Calculated properties

We ran PBEsol on r²SCAN+rVV10 geometries on RP-phase Ba4Ti3O10 ((001) film at +2% biaxial strain, space group Fmm2, the ideal Ruddlesden-Popper cell's axes a ≤ b) (remark: this method missed its lab check) and found that its optical permittivity along a is 5.23, its optical permittivity along b is 5.23 and its optical permittivity along c is 5.50.